First-principles data

Calculations on a two-dimensional structure of BiInSb2Te6 (space group Pm) (2-layer-thick film) with SevenNet-0+D3(BJ) (machine-learned potential) yield a cleavage energy of 0.4 J/m2.